{"compound": "Mo2S3Se5W2", "space_group": "P3m1", "system": "at p = 4 GPa", "method": "PBE+D3(BJ)", "change in volume [%]": -5.824}
{"compound": "gamma-TiH", "space_group": "P42/mmc", "system": "at 2.5 GPa", "method": "DFT (LDA)", "change in volume [%]": -1.688}
{"compound": "As3Cd4Cu", "space_group": "P-6m2", "system": "at p = 2 GPa", "method": "DFT-PBEsol", "change in volume [%]": -3.635}
{"compound": "C5Mo2TaW2", "space_group": "P3m1", "system": "at p = 3 GPa", "method": "DFT-PBE", "change in volume [%]": -0.844}
{"compound": "PbSnHf2O6", "space_group": "P4/mmm", "system": "at 9 GPa", "method": "DFT-PBEsol", "change in volume [%]": -4.389}
{"compound": "Ba2BiO6Ta", "space_group": "P4/mmm", "system": "at p = 16 GPa", "method": "DFT (LDA)", "change in volume [%]": -9.076}
{"compound": "CoO6Sr2V", "space_group": "P4/mmm", "system": "at p = 8 GPa", "method": "DFT-PBEsol", "change in volume [%]": -4.089}
{"compound": "MoReSe4", "space_group": "P-6m2", "system": "at p = 2 GPa", "method": "PBE+D3(BJ)", "change in volume [%]": -3.395}
{"compound": "Sb2SrZn2", "space_group": "P-3m1", "system": "at p = 4 GPa", "method": "DFT-PBEsol", "change in volume [%]": -6.944}
{"compound": "AuBi3", "space_group": "P4/mmm", "system": "at p = 1 GPa", "method": "DFT-PBEsol", "change in volume [%]": -1.700}
{"compound": "HgPbSe2", "space_group": "R-3m", "system": "at p = 1.5 GPa", "method": "DFT-PBE", "change in volume [%]": -2.732}
{"compound": "O8Ti3Zr", "space_group": "P-4m2", "system": "at p = 4 GPa", "method": "DFT-PBE", "change in volume [%]": -2.230}